Simulation summary

r2SCAN+rVV10 predicts that the etch step (*O)3Si(OH) + HCOOH(g) → (*O)2Si(OCHO)(OH) + *OH (HCOOH breaking the Si-O back bond) on amorphous SiO2 with 4.1 OH per nm² (at the Si that starts bonded to O at 1.59, O at 1.62, O at 1.64 and O at 1.65 Å, whose 1.62 Å bond breaks, 1.45 nm² cell) (remark: one patch of a glass that a learned potential made; one site of one small amorphous model; the saddle may be that of another motion; the surface is metastable, as it has a lower form) has a change in the cell's outward dipole (at the transition state, from the surface before the step) of 0.20 e Å.

r2SCAN+rVV10 gives the etch step (*Ge)3GeH + H2O(g) + NH3(g) → (*Ge)3Ge(OH) + H2(g) + NH3(g) (H2O replacing H, with NH3 as the proton's relay) on H-covered Ge(111) with one adatom bound to each topmost Ge (1.25 nm² cell) a change in the cell's outward dipole (at the transition state, from the surface before the step) of 0.69 e Å, a Hirshfeld charge of the reacting Ge atom (at the transition state) of 0.16 e, a Hirshfeld charge of the reacting O atom (at the transition state) of -0.30 e, a Hirshfeld charge of the reacting N atom (at the transition state) of -0.10 e and a change in the cell's outward dipole (after the step, with any gaseous product gone, from the surface before the step) of -0.05 e Å.

r2SCAN+rVV10 predicts that the etch step PF3(g) → F (on 1 Si) + PF2 (on 1 Si) (PF3 breaking its P-F bond) on p(2×2) buckled-dimer reconstruction of clean Si(100) (1.18 nm² cell) has a change in the cell's outward dipole (at the transition state, from the surface before the step) of -0.05 e Å, a Hirshfeld charge of the reacting Si atom (at the transition state) of 0.11 e, a Hirshfeld charge of the reacting P atom (at the transition state) of 0.40 e, a Hirshfeld charge of the reacting F atom (at the transition state) of -0.12 e and a change in the cell's outward dipole (with the products adsorbed, from the surface before the step) of -0.15 e Å.

r2SCAN+rVV10 predicts that the etch step (*N)2(*NH)Zr(NH2) + HCl(g) → (*N)2(*NH)ZrCl + NH3(g) (HCl replacing NH2; Zr in place of the reacting Si atom; the site also has a dative bond to *NH) on (0001)-oriented β-Si3N4 covered by NH2 and NH species at respective areal densities of 6.0 and 6.0 per nm² (1.50 nm² cell) (remark: the saddle covers only a later part of the step; the saddle may be that of another motion) has a change in the cell's outward dipole (at the transition state, from the surface before the step) of -0.33 e Å.

r2SCAN+rVV10 predicts that a neutral C atom on Si's site in clean Si(001)-2×1, strained by +1.5% in its plane (2.44 nm² cell) has a change in the cell's outward dipole (with C in the sixth atomic layer, from the slab with C in the ninth atomic layer) of 0.00 e Å.

r2SCAN+rVV10 gives the etch step (*Ge)2(*GeH)Si(OH) + HF(g) + HF(g) → (*Ge)2(*GeH)SiF + HF(g) + H2O(g) (HF replacing OH, with a second HF as the proton's relay) on Si0.5Ge0.5(100) with each Si–Ge dimer capped by OH at Si and H at Ge, alternating sides along the row (at the Si that starts bonded to O at 1.66, Ge at 2.39, Ge at 2.39 and Ge at 2.46 Å, whose 1.66 Å bond breaks, 1.22 nm² cell) (remark: one random arrangement of the alloy) a change in the cell's outward dipole (at the transition state, from the surface before the step) of -0.15 e Å, a Hirshfeld charge of the reacting Si atom (at the transition state) of 0.19 e, a Hirshfeld charge of the reacting O atom (at the transition state) of -0.15 e and a change in the cell's outward dipole (after the step, with any gaseous product gone, from the surface before the step) of -0.15 e Å.

r2SCAN+rVV10 gives the etch step *Al + *OH + HF(g) + H2O(g) → *Al-F + H2O(g) + H2O(g) (HF turning OH into H2O, with H2O as the proton's relay) on slab of AlN(0001) with H2O on one quarter of the topmost Al atoms and OH on all the others (1.00 nm² cell) (remark: other bonds change too; the polar slab has an unscreened field; the surface is metastable, as it has a lower form) a change in the cell's outward dipole (after the step, with any gaseous product gone, from the surface before the step) of -0.08 e Å.

r2SCAN+rVV10 predicts that the reaction H2O(g) + CH3* → OH* + CH4(g) (exchange with a surface group; the molecule's H atom bonds to the surface group's C atom, and the rest of the molecule stays on the surface) at a surface Ga atom on otherwise clean GaN(11-20) (a neighbouring N bears H, 1.14 nm² cell) has a change in the cell's outward dipole (after the step, with any gaseous product gone, from the surface before the step) of -0.23 e Å.